DFT results

KNbF$_6$ (potassium hexafluoroniobate(V)) (space group No. 132) by r2SCAN → ρ 3.05 g/cm3, ΔE vs. competing phases -36 meV atom⁻¹, cohesive energy (E$_{coh}$) 4.97 eV per atom
rock salt nickel monoxide by r2SCAN+U → bulk elastic modulus 213 GPa; vs measured: bulk modulus 205 GPa
potassium molybdenum chloride K$_3$MoCl$_5$ (space group No. 63) by r2SCAN+U+rVV10 → formation energy -1.77 eV per atom
sodium germanide Na$_3$Ge (space group No. 194) by PBE → total magnetic moment per atom 0.00 μB per atom